Simulation summary

Crystal; Symmetry; Case; Theory; Remark; Result; measured
HfSi7C8; Pm; -; GFN1-xTB (tight binding); doubtful; orientationally averaged effective hole mass (harmonic average) 4.394 mₑ; -
YLuSe2F2; R-3m, No. 166; +1.6% biaxial strain in the (0001) plane; PBE; -; "orientationally averaged effective hole mass (harmonic average) 0.429 mₑ; strain energy 4.799 meV per atom; ⟨σ∥⟩ (tension positive) 2.232 GPa"; -
SnSiO4; Pmma; at 4.5 GPa; GLLB-SC; doubtful; orientationally averaged effective hole mass (harmonic average) 1.591 mₑ; -
Ba2ZnTeO6; Fm-3m, No. 225; +2% biaxial strain in the (001) plane; r2SCAN; -; "orientationally averaged effective hole mass (harmonic average) 1.246 mₑ; strain energy 3.259 meV per atom; ⟨σ∥⟩ (tension positive) 1.918 GPa"; -
SnGePbSiO8; Imm2, No. 44; -; RPBE; -; orientationally averaged effective hole mass (harmonic average) 1.496 mₑ; -
Na3SbSeS3; R3m; -1.5% biaxial strain in the (0001) plane; LDA; -; orientationally averaged effective hole mass (harmonic average) 0.867 mₑ; -
TiO2; Fd-3m, No. 227; -2.25% biaxial strain in the (110) plane, other dimensions held; PBEsol; doubtful; orientationally averaged effective hole mass (harmonic average) 1.281 mₑ; unstrained TiO2 (anatase, I41/amd): hole mass = 0.8 m_e
Pb4HfZrSn2O12; Amm2, No. 38; -1% biaxial strain in the (100) plane; PBEsol; -; "orientationally averaged effective hole mass (harmonic average) 0.652 mₑ; strain energy 2.538 meV per atom; ⟨σ∥⟩ (tension positive) -2.972 GPa"; -